| formula | symmetry | case | functional | average volume per atom [Å³ per atom] |
|---|---|---|---|---|
| InAlSb2 | P-4m2 | - | r2SCAN+D3(BJ) | 31.7 |
| Fe5Ni | Cmmm | -1.5% biaxial strain in the (001) plane | EAM (force field) | 11.1 |
| Hf2ZrCN | No. 160 | -0.5% biaxial strain in the (0001) plane | r²SCAN | 14.6 |
| EuSnNAs | P3m1 | - | SevenNet-0 (machine-learned potential) | 23.4 |
| PdCoOS | No. 160 | -2% biaxial strain in the (11-20) plane | PET-MAD-S 1.6 (machine-learned potential) | 12.4 |
| Sn2Si3Ge5 | No. 119 | - | MS2 | 24.0 |
| nickel(III) phosphate (NiPO4) | No. 152 | - | r²SCAN | 12.8 |
| MnCoB2 | No. 38 | - | GGA-PBE | 8.1 |